Formula; Symmetry; Case; Method; Remark; Theoretical band-gap energy [eV]
Ta6Zn7(10-11); R-3m; 12.8-Å-thick slab; r²SCAN+SOC; -; 0.00
ordered Cd0.2Zn0.8Se0.3S0.5Te0.2; C2; -; mBEEF; -; 1.14
Fr2RbSb; P63/mmc; (0001) surface, 18.0 Å film; DFT (PBEsol); doubtful: the gap is so narrow that the bands may be crossed or inverted; 0.03
Ir5Pt(1 0 0); Cmmm; 3.8-Å-thick slab; HSE06 hybrid DFT; -; 0.00
SSe3SiSn2; Cm; -; PBE0; -; 1.86
Au2Si2Sm; I4/mmm; -; HSE12s; -; 0.00
CdSnO2; P21/m; (100) surface, 11.9 Å film; HSE06 hybrid DFT; -; 1.77
O2S2SnSr2(0 1 0); C2/m; 9.5-Å-thick slab; HSE06 hybrid DFT; -; 2.64
Ta3W2Mo; Cmmm; (010) surface, 6.8 Å film; HSE06 hybrid DFT; -; 0.00
FeLaSi2(11-20); R-3m; 3.9-Å-thick slab; PBEsol+DMFT; -; 0.00
Hf4NiSn(1 0 1); P4/mcc; 4.2-Å-thick slab; DFT (PBEsol); -; 0.00
KScSeTe; R3m; (11-20) surface, 6.1 Å film; HSE03; -; 1.70